DFT results

| Formula | Space group | Case | Functional | Remark | Result |
|---|---|---|---|---|---|
| PtBaSi₃(100) slab | I4mm | 8.8 Å thick layer | DFT (PBEsol) | doubtful | density of states within about 0.2 eV of the Fermi level 0.388 states/eV per atom |
| alpha-Ti(0001) slab | P6₃/mmc | 4.6 Å thick layer | DFT (PBEsol) | - | density of states within about 0.2 eV of the Fermi level 2.072 states/eV per atom |
| AlRu₂Ta(110) slab | P4/mmm | 4.4 Å thick layer | DFT (PBE) | - | density of states within about 0.2 eV of the Fermi level 0.928 states/eV per atom |
| LaB₆(111) slab | Pm3̄m | 11.9 Å thick layer | r2SCAN+rVV10 | - | density of states within about 0.2 eV of the Fermi level 0.115 states/eV per atom |
| Ni2GeSi | Pmm2 | (110) surface, 6.8 Å film | DFT-LDA | - | density of states within about 0.2 eV of the Fermi level 0.371 states/eV per atom |
| NiPdSi₂(010) slab | Pmn2₁ | 16.1 Å thick layer | DFT (PBE) | - | density of states within about 0.2 eV of the Fermi level 0.394 states/eV per atom |
| NiPdCoMn(110) slab | Pmm2 | 4.2 Å thick layer | r2SCAN meta-GGA | - | density of states within about 0.2 eV of the Fermi level 0.664 states/eV per atom; spin polarisation near the Fermi level -51.03 %; largest spin moment on one atom 3.895 μB |
| FeLiAs(100) slab | P4/nmm | 3.8 Å thick layer | vdW-DF-C09 | - | density of states within about 0.2 eV of the Fermi level 0.600 states/eV per atom; spin polarisation near the Fermi level 18.89 %; largest spin moment on one atom 2.157 μB |